Simulation summary

When one CO molecule in methylated silica glass (SiCOH) with three Si atoms for every two methyl groups (simulation cell Si<sub>27</sub>C<sub>18</sub>O<sub>45</sub>H<sub>54</sub>) (at one cell's lowest site, centred 2.51 Å from the nearest atom of the undisturbed glass, closest contact O to H 2.55 Å, at rest) is calculated with r2SCAN+rVV10 (remark: the glass is a bond-switching model), the harmonic wavenumber ν̃ of the highest-frequency guest mode in a rigid glass matrix is 2180 1/cm, the 2nd highest harmonic frequency from the guest-only partial Hessian is 110 1/cm, the 3rd highest guest harmonic frequency in the frozen-host approximation is 110 1/cm, the ω<sub>harm</sub> of the guest (4th highest mode, fixed host) is 100 1/cm, the ω<sub>harm</sub> of the guest (5th highest mode, fixed host) is 90 1/cm and the ω<sub>harm</sub> of the guest (6th highest mode, fixed host) is 60 1/cm.
We ran PBEsol on rutile TiO<sub>2</sub> codoped with 1 La_Ti and 1 F_O per 8 f.u. (lowest arrangement found, stress-free, space group P1, the ideal rutile cell's axes a ≤ b) (remark: not checked against measurements; the rutile cell is partly reconstructed) and found that its lattice parameter a is 4.961 Å, its cell length b is 4.990 Å, its lattice parameter c is 2.960 Å, its V/Z is 36.08 Å3 and its maximum deviation of the cell angles from 90° is 10.0 degrees.
We ran ωB97M-V//r2SCAN+rVV10 on the reaction Ru(dmbd)(CO)3 → Ru(dmbd)(CO)2* + CO (Ru(dmbd)(CO)3 = tricarbonyl(2,3-dimethylbutadiene)ruthenium) at a full inhibitor layer of bis(dimethylamino)dimethylsilane (bound by SiMe2(NMe2)2 + H* → SiC4H12N* + C2H7N; 2.1 per nm²) on amorphous SiO<sub>2</sub> surface with an OH density of 4.1 nm⁻² (1.45 nm² cell) (remark: not checked against measurements; one patch of a glass that a learned potential made; the slab has a lower form) and found that its transition-state energy referenced to the reactants at infinite separation is 1.04 eV, its activation barrier from the adsorbed state is 1.85 eV, its reaction energy to the adsorbed products, relative to the separated reactants is 0.72 eV and its reaction energy between isolated reactants and isolated products is 0.88 eV.
We ran HSE06 on the H interstitial in cubic O<sub>3</sub>Y<sub>2</sub> (Ia-3, no. 206) (charge 0, spin 1/2, about C3 symmetry, nucleus: Y with 6 O at 2.26 to 2.33 Å and 1 H at 2.44 Å, 2.44 Å from the atom with the most spin, mean of 4 alike) (remark: this charge is never the stable one) and found that its atomic spin population (Voronoi partitioning) is -0.002 electrons, its atomic s spin population ρ<sub>s</sub> (PAW sphere) is -0.002 electrons, its p-orbital spin population in the atom's PAW sphere is -0.003 electrons, its d-orbital spin population in the atom's PAW sphere is -0.002 electrons and its f-orbital spin population in the atom's PAW sphere is 0.003 electrons.